* rhombohedral LiMoSO (R3m), pressure: 10 GPa: PBEsol unit-cell parameter a 2.910 angstrom, lattice parameter c 17.72 angstrom, ρ 5.785 g/cm3, nearest-neighbor distance averaged over all atoms 2.100 angstrom, minimum first-shell distance around O 1.931 angstrom, longest O–X distance (X = first-shell neighbor) 2.189 angstrom